With DD-RSH-CAM, we obtain for Mg on Sc's site in Y5ScN6 (C2/m) a (-/0) CTL above the VBM of 0.00 eV and a (-/0) CTL below the CBM of 1.07 eV.
With HSE, we obtain for an arsenic substitutional on sulfur in monoclinic Zn₂P₂S₆ (C2/m) (8j site at (0.25, 0.33, 0.25)) a (+/3+) CTL above the VBM of 0.69 eV, a (+/3+) CTL below the CBM of 2.49 eV, a (0/+) CTL above the VBM of 0.79 eV, a (0/+) CTL below the CBM of 2.39 eV, a (-/0) CTL above the VBM of 1.20 eV and a (-/0) CTL below the CBM of 1.98 eV.
Calculations on a neutral oxygen monovacancy in trigonal In₂TeO₆ (P321) (6g position, fractional coordinates 0.09, 0.21, 0.22, O-rich chemical potential) with r²SCAN yield a ΔEf without atomic relaxation of 3.86 eV and a change in total magnetic moment of 0.0 μB.
With r²SCAN, we obtain for the ZrCuSiAs-type LaMnAsO (102) surface (P4/nmm) (MnO-terminated, with As beneath) an energy of occupied surface states above the valence band maximum of 0.22 eV and a direction-averaged surface stress (tensile positive) of 1.1 N/m.
Calculations on Si on Al's site in La3BeAlS7 (P63) (in the growth that favours it most) with r2SCAN with HSE06 band edges (remark: further charges may be stable) yield a formation energy (EF = Eg/2) of 1.29 eV.
Calculations on an interstitial lithium atom in wurtzite BeTe (in the growth environment that most promotes this defect) with r2SCAN with HSE06 band edges yield a formation energy (EF = Eg/2) of 1.53 eV.
With r2SCAN+rVV10, we obtain for a neutral Zn vacancy in ZnIn2SnAs4 (I-42m) (Zn-rich) a ΔEf without atomic relaxation of 2.82 eV and a change in total magnetic moment of 0.0 μB.
With r2SCAN+rVV10, we obtain for Bi2InTe4 (R-3m) an E_exf of 20.8 meV/Å², an exfoliation energy per atom of 49 meV/atom, a Fermi-level DOS of the isolated layer of 0.47 per eV per atom, a single-layer work function Φ of 4.77 eV and a vertical distance between the top and bottom atoms of a layer of 11.28 Å.
Calculations on an oxygen monovacancy in ZnO with HSE (remark: shallow levels aren't counted) yield a q_max (most positive stable charge) of 2 e and a minimum stable charge of 0 e.
With r²SCAN, we obtain for a dilute P solute in Ba4Si23 (Pm-3n) (remark: it replaces Si) a solution energy at the solubility limit of 1.11 eV and a solute relaxation volume of 6.6 Å³ per solute atom.
With r2SCAN with HSE06 band edges, we obtain for a lead substitutional on zinc in rhombohedral ZnInGaO₄ (R3m) (remark: further charges may be stable) a (+/2+) CTL above the VBM of 1.90 eV, a (+/2+) CTL below the CBM of 1.11 eV, a (0/+) CTL above the VBM of 2.20 eV and a (0/+) CTL below the CBM of 0.81 eV.
With r2SCAN+rVV10 with HSE06 band edges, we obtain for an iodine monovacancy in rhombohedral Ca₈AsP₃I₄ (R3̄m) (on the 9d position, fractional coordinates 0.5, 0, 0.5) a (0/+) CTL above the VBM of 1.32 eV and a (0/+) CTL below the CBM of 0.94 eV.